Calculated properties

ordered WSe₀.₇₅Te₁.₂₅ [P3m1, trigonal], substitutional As impurity at the Te site (site 3 of 5), on 1 of 15 sublattice sites
functional: SOGGA11
remark: doubtful: it includes the strain energy of another functional's geometry
ΔE_sub: 0.73 eV

TaCoAl5 [P4/mmm], Pd substituting for Co, 1 in 4
functional: LDA
remark: doubtful: it includes the strain energy of another functional's geometry
ΔE_sub: 0.06 eV

Al₇Mg₂Ba₃ [R3̄m, rhombohedral], substitutional Cd impurity at the Al site (6-fold site), on 1 of 28 sublattice sites
functional: HSE06
ΔE_sub: 0.06 eV

AlGa₇P₄As₄ [P3m1, trigonal], substitutional Si impurity at the As site (site 4 of 4), on 1 of 12 sublattice sites
functional: PBEsol+D3
ΔE_sub: 1.37 eV

ordered Mg₀.₅Zn₀.₅O [Pmc2₁, orthorhombic], substitutional F impurity at the O site (next to 3 Mg and 1 Zn), on 1 of 16 sublattice sites
functional: LDA
remark: doubtful: it includes the strain energy of another functional's geometry
ΔE_sub: 0.71 eV

CdTlRbSe₂ [C2/m, monoclinic], substitutional P impurity at the Se site (3-fold site), on 1 of 12 sublattice sites
functional: HSE06
ΔE_sub: 2.42 eV

ZnPd₇Sb₂As₂ [C2/m, monoclinic], substitutional In impurity at the Zn site, on 1 of 4 sublattice sites
functional: HSE06
ΔE_sub: -0.70 eV

Zn3SbI3 [Pm], Bi substituting for Sb, 1 in 4
functional: r2SCAN+SOC
remark: doubtful: it includes the strain energy of another functional's geometry
ΔE_sub: 0.65 eV

AlGa₄N₃P₂ [C2, monoclinic], substitutional Si impurity at the Ga site (4-fold site), on 1 of 12 sublattice sites
functional: HSE06
ΔE_sub: 0.86 eV

Bi₂CaO₄ [C2/m, monoclinic], substitutional Mg impurity at the Bi site, on 1 of 8 sublattice sites
functional: PBEsol
ΔE_sub: -0.85 eV

AlIn₅P₄Sb₂ [P1, triclinic], substitutional Sn impurity at the In site (site 1 of 5), on 1 of 20 sublattice sites
functional: PET-OMat-S+D3(BJ) (machine-learned potential)
ΔE_sub: 0.13 eV

La2Ni2GeSi [P4mm], Ga substituting for Si, 1 in 4
functional: r2SCAN-L
remark: doubtful: it includes the strain energy of another functional's geometry
ΔE_sub: 0.31 eV

half-Heusler RuZrSb, substitutional Pb impurity at the Sb site, on 1 of 8 sublattice sites
functional: PET-MAD-S 1.6 (machine-learned potential)
ΔE_sub: 1.57 eV

Al₂Pt₃Mn [P4/mmm, tetragonal], substitutional Co impurity at the Pt site (next to 8 Al and 4 Pt), on 1 of 12 sublattice sites
functional: r2SCAN
ΔE_sub: 0.79 eV

Hg₃CdMgS₅ [R3m, rhombohedral], substitutional Br impurity at the S site (next to 1 Cd and 3 Hg), on 1 of 20 sublattice sites
functional: PBEsol
remark: doubtful
ΔE_sub: 0.05 eV

SbTeBr [P3m1, trigonal], substitutional As impurity at the Te site, on 1 of 9 sublattice sites
functional: HSE06+D3(BJ)
remark: doubtful: it includes the strain energy of another functional's geometry
ΔE_sub: 1.05 eV

In₂S₃ (indium sulfide) [R3̄c, rhombohedral], substitutional Te impurity at the In site, on 1 of 16 sublattice sites
functional: SevenNet-0 (machine-learned potential)
ΔE_sub: 1.75 eV

Ga2Al2PAs3 [Amm2], Cd substituting for Al (next to 2 As and 2 P), 1 in 8
functional: r2SCAN
ΔE_sub: 1.76 eV

PtS (platinum(II) sulfide) [P4₂/m, tetragonal], substitutional W impurity at the Pt site (site 3 of 3), on 1 of 16 sublattice sites
functional: PBEsol
ΔE_sub: 2.63 eV

h-yttrium indium oxide, substitutional Sb impurity at the In site, on 1 of 6 sublattice sites
functional: HSE06
remark: doubtful: it includes the strain energy of another functional's geometry
ΔE_sub: 2.11 eV

MoSi2-type AlAu₂, substitutional Mn impurity at the Al site, on 1 of 9 sublattice sites
functional: r2SCAN
remark: doubtful: it includes the strain energy of another functional's geometry
ΔE_sub: 0.07 eV

Pb3O4 [Pbam], Ir substituting for Pb (site 1 of 2), 1 in 12
functional: PBEsol
ΔE_sub: 0.34 eV

W₂Si [Fddd, orthorhombic], substitutional Al impurity at the Si site, on 1 of 12 sublattice sites
functional: r2SCAN+SOC
remark: doubtful: it includes the strain energy of another functional's geometry
ΔE_sub: 0.74 eV

B2 YIn [Pm-3m], Hf substituting for Y, 1 in 16
functional: MACE-MPA-0 (machine-learned potential)
ΔE_sub: 1.30 eV

Al₂Zr₃ [P4₂/mnm, tetragonal], substitutional Hf impurity at the Zr site (site 2 of 3), on 1 of 24 sublattice sites
functional: PBEsol
ΔE_sub: 0.15 eV

Si11C [P3m1], B substituting for C, 1 in 4
functional: r2SCAN+SOC
ΔE_sub: -1.04 eV

Co₃RuSr₂Ge₄ [C222, orthorhombic], substitutional Ir impurity at the Co site (site 2 of 3), on 1 of 9 sublattice sites
functional: r2SCAN
ΔE_sub: -0.99 eV

Rh₃Ir₅ [Cmmm, orthorhombic], substitutional Pt impurity at the Rh site (next to 10 Ir and 2 Rh), on 1 of 12 sublattice sites
functional: HSE06
remark: doubtful: it includes the strain energy of another functional's geometry
ΔE_sub: 0.34 eV

alpha-germanium telluride [R3m, rhombohedral], substitutional Nb impurity at the Ge site, on 1 of 27 sublattice sites
functional: PBEsol
ΔE_sub: 1.04 eV

PdSr₃P₄ [Immm, orthorhombic], substitutional Na impurity at the Sr site (8-fold site), on 1 of 12 sublattice sites
functional: PBEsol
ΔE_sub: 1.93 eV

Ga₂S₂Se [I4₁md, tetragonal], substitutional Sn impurity at the Ga site, on 1 of 12 sublattice sites
functional: PBEsol
ΔE_sub: 1.61 eV

Co2AgAl [P-6m2], Mg substituting for Ag, 1 in 9
functional: PET-OMat-S (machine-learned potential)
ΔE_sub: -1.02 eV